Simulation summary

PBEsol on HSE06 geometries gives manganese incorporated on the hafnium sublattice (Mn_Hf) in HfZrO4 (hafnium zirconate) [Pc, No. 7] (polar orthorhombic phase, Hf and Zr in alternate (001) planes, charge -1, spin 2, about C1 symmetry, nucleus: Mn with 6 O at 1.93 to 2.44 Å, part of the defect and with the most spin) a net spin within the atom's Voronoi cell of 3.688 electrons.